DFT results

According to r2SCAN, Ca4Pd4GeSb (C2/m, No. 12) has a density of 5.92 g/cm³, an energy above competing phases of 44 meV/atom, a cohesive energy of 3.97 eV/atom and a states at Fermi level of 0.32 per eV per atom. At the r2SCAN level, PdAg2Se (Cmcm, No. 63) shows a density of 8.99 g/cm³, an energy above competing phases of 37 meV/atom, a cohesive energy of 3.25 eV/atom and a states at Fermi level of 0.12 per eV per atom. According to r2SCAN, Ba7Ta6O21 (C2/m) has a density of 7.43 g/cm³, an energy above competing phases of 67 meV/atom, a cohesive energy of 6.79 eV/atom and a states at Fermi level of 0.13 per eV per atom. According to r2SCAN+rVV10, Cu3Sn4I (R-3m, No. 166) has a density of 7.35 g/cm³, a cohesive energy of 3.44 eV/atom and a states at Fermi level of 0.367 per eV per atom. According to r2SCAN, Mn3Fe (Pmmm, No. 47) has a density of 6.92 g/cm³, an energy above competing phases of 40 meV/atom, a cohesive energy of 3.55 eV/atom and a states at Fermi level of 0.66 per eV per atom. According to r2SCAN+rVV10, Sr8As2Te5 (R-3m, No. 166) has a density of 4.57 g/cm³ and a cohesive energy of 4.07 eV/atom. At the r2SCAN level, Zr4O6(OH)4·H2O (Cc, No. 9) shows a density of 4.37 g/cm³, an energy above competing phases of 42 meV/atom and a cohesive energy of 5.78 eV/atom. According to r2SCAN, KTl3Cr2V2Cl10F2 (P1, No. 1) has a density of 4.34 g/cm³, an energy above competing phases of 28 meV/atom and a cohesive energy of 3.62 eV/atom. At the r2SCAN level, Ni8H7 (Fm-3m) shows a density of 8.10 g/cm³, an energy above competing phases of 16 meV/atom, a cohesive energy of 3.57 eV/atom and a states at Fermi level of 0.39 per eV per atom. At the r2SCAN level, La3CuO (Cmcm) shows a density of 6.77 g/cm³, an energy above competing phases of 52 meV/atom, a cohesive energy of 4.95 eV/atom and a states at Fermi level of 0.83 per eV per atom. At the BEEF-vdW level, Pt3AgSn4 (P63/mmc, No. 194) shows a density of 10.93 g/cm³, an energy above competing phases of 49 meV/atom and a states at Fermi level of 0.45 per eV per atom. At the r2SCAN level, Hf2C (P-3m1) shows a density of 12.41 g/cm³, a cohesive energy of 7.51 eV/atom and a states at Fermi level of 0.573 per eV per atom. According to r2SCAN+rVV10, BiGeTe3 (R-3) has a density of 6.51 g/cm³, an energy above competing phases of -30 meV/atom and a cohesive energy of 3.02 eV/atom. At the r2SCAN level, PaCoC (P42/mmc, No. 131) shows a density of 11.05 g/cm³, a cohesive energy of 6.48 eV/atom and a states at Fermi level of 0.741 per eV per atom. At the r2SCAN level, B20 RuGe (P213) shows a density of 10.08 g/cm³, an energy above competing phases of 8 meV/atom and a cohesive energy of 5.34 eV/atom. According to r2SCAN, CoNiAlSi2 (P3m1, No. 156) has a density of 5.44 g/cm³, an energy above competing phases of 51 meV/atom, a cohesive energy of 4.93 eV/atom and a states at Fermi level of 0.24 per eV per atom. According to r2SCAN, Zn8Se7S (F-43m, No. 216) has a density of 5.15 g/cm³, an energy above competing phases of 5 meV/atom and a cohesive energy of 2.89 eV/atom. According to r2SCAN, Zr2FeCo5B2 (P4/mbm, No. 127) has a density of 8.02 g/cm³, an energy above competing phases of 66 meV/atom, a cohesive energy of 5.60 eV/atom and a states at Fermi level of 0.36 per eV per atom. According to r2SCAN, Sr7Bi2Sn23O32 (P1, No. 1) has a density of 5.89 g/cm³, an energy above competing phases of 118 meV/atom and a cohesive energy of 4.58 eV/atom. At the r2SCAN level, Fe2PdAu (P4mm) shows a density of 12.05 g/cm³, a cohesive energy of 4.26 eV/atom and a states at Fermi level of 0.792 per eV per atom. According to r2SCAN, MoNi4Cu2Bi (I-4m2, No. 119) has a density of 9.74 g/cm³, a cohesive energy of 4.25 eV/atom and a states at Fermi level of 0.516 per eV per atom. At the r2SCAN+rVV10 level, BaHgS2 (Pmc21, No. 26) shows a density of 6.01 g/cm³, an energy above competing phases of -24 meV/atom and a cohesive energy of 3.68 eV/atom. Experiment gives it a density of 5.92 g/cm³ (measured density). According to r2SCAN, AuAl (P212121, No. 19) has a density of 10.76 g/cm³, a cohesive energy of 3.88 eV/atom and a states at Fermi level of 0.222 per eV per atom. As measured, AuAl (distorted MnP (B31) type, P21/m) has a density of 11 g/cm³ (X-ray density, Guinier X-ray diffraction). At the r2SCAN+U level, AlWO4 (C2/m, No. 12) shows a density of 7.67 g/cm³ and an energy above competing phases of -18 meV/atom. Experiment gives AlWO4 (C2/m) a density of 7.69 g/cm³ (single crystal).